{"formula": "adsorbate-free bixbyite Y₂O₃(111)", "case": "etch step *OH + *OH → *O + H2O(g) (H2O forming from OH and a neighbouring OH; once the site has reacted with 2 HCl), in-plane cell area of 1.94 nm²", "xc": "r2SCAN+rVV10", "remark": "not checked against measurements; other bonds change too; the initial surface may have a lower form", "reaction energy (to the separated products, at the best site found) [eV]": 2.98}